- single W adatom on a 1-ML pseudomorphic Rh overlayer on Cu(111): transition-state theory on r²SCAN+rVV10 (remark: not checked against measurements; the program warned about an electronic state; the slab's magnetism may be an artefact; the added element's arrangement is assumed; the prefactor is assumed, and may be tenfold off) rate constant kex(25 °C) per path for exchange with a surface atom 500 s⁻¹, rate constant kex(100 °C) per path for exchange with a surface atom 67000 s⁻¹, rate constant kex(250 °C) per path for exchange with a surface atom 1.9e+07 s⁻¹, rate constant kex(400 °C) per path for exchange with a surface atom 4.8e+08 s⁻¹